DFT results

- a-SiO₂ terminated by OSi(CH3)3 (2.1 nm⁻²) and OH (2.1 nm⁻²), C atom (in C3H6O; bonded to 3 H and C; one of 2 alike) of reacted acetone (turned into C4H9O (with CH3 from the slab, on Si)), adsorption density 0.69 nm⁻²: PBEsol ΔSCF on r2SCAN+rVV10 geometries (remark: not checked against measurements; one small patch, and a learned potential made the glass; the surface is metastable, as it has a lower form; other products may be lower) core-level C 1s binding-energy shift (relative to C bonded to 3 H and C in gaseous acetone) -1.75 eV
- amorphous Al2O3 with 7.2 OH per nm², C atom (in a molecule with no bond to the surface; bonded to H, 2 C and Ru; C-C 1.42 to 1.43 Å, C-Ru 2.19 Å; one of 2 alike) of intact adsorbed tricarbonyl(1,3-cyclohexadiene)ruthenium, coverage 0.90 per nm²: r2SCAN ΔSCF on r2SCAN+rVV10 geometries (remark: not checked against measurements; one small patch, and a learned potential made the glass; the surface is metastable, as it has a lower form) core-level C 1s binding-energy shift (relative to C bonded to H, 2 C and Ru in gaseous Ru(chd)(CO)3, C-C 1.41 to 1.43 Å, C-Ru 2.19 Å) -0.23 eV, initial-state part of the C 1s shift (relative to C bonded to H, 2 C and Ru in gaseous Ru(chd)(CO)3, C-C 1.41 to 1.43 Å, C-Ru 2.19 Å) 0.48 eV, final-state (screening) part of the C 1s shift (relative to C bonded to H, 2 C and Ru in gaseous Ru(chd)(CO)3, C-C 1.41 to 1.43 Å, C-Ru 2.19 Å) -0.71 eV
- fluorinated (-111) face of monoclinic-phase HfO₂ carrying 18.3 fluorine atoms per square nanometer, C atom (bonded to 2 O and C) of intact adsorbed EtCOOH, adsorption density 0.76 nm⁻²: HSE06 ΔSCF on r2SCAN+rVV10 geometries (remark: not checked against measurements; the surface is metastable, as it has a lower form; a bond of the surface opens; less sure, as electrons probably drifted into a level that the hole pulls down) core-level C 1s binding-energy shift (relative to C bonded to 2 O and C in gaseous EtCOOH) 1.16 eV